Calculated properties

Crystal  System  Theory  Remark  Result
bare rutile SnO2(110)  ordered monolayer of the alcohol C18H38O (R-OH → RO* + H*, R = octadecyl, H* on a surface anion), 4.66 molecules per nm², 2 per cell  BEEF-vdW on rev-vdW-DF2 geometries  not checked against measurements; sensitive to the slab's thickness; protons moved, so the layer isn't quite the equation's product  monolayer formation energy per molecule from the uncoated substrate and the vapor (negative values favorable) -2.09 eV
clean RuAl(110) surface  ordered monolayer of the thiol C12H23F3S (R-SH → RS* + ½ H2, R = 12,12,12-trifluorododecyl), 3.99 molecules/nm², 1 per cell  optB88-vdW on rev-vdW-DF2 geometries  not checked against measurements; r2SCAN+rVV10's magnetism here may be an artefact  monolayer formation energy per molecule from the uncoated substrate and the vapor (negative values favorable) -3.53 eV
pristine m-WO₃(001)  ordered monolayer of the phosphonic acid C7H9O3P (R-PO(OH)2 → RPO3H* + H*, R = benzyl, H* on a surface anion), 1.84 molecules/nm², 1 per cell  BEEF-vdW on rev-vdW-DF2 geometries  not checked against measurements; protons moved, so the layer isn't quite the equation's product  monolayer formation energy per molecule from the uncoated substrate and the vapor (negative values favorable) -1.67 eV
clean TiN(100) surface  ordered monolayer of the thiol C7H8S (R-SH → RS* + ½ H2, R = benzyl), 3.74 molecules/nm², 1 per cell  BEEF-vdW on rev-vdW-DF2 geometries  not checked against measurements  monolayer formation energy per molecule from the uncoated substrate and the vapor (negative values favorable) -1.17 eV; bare-substrate work function 3.15 eV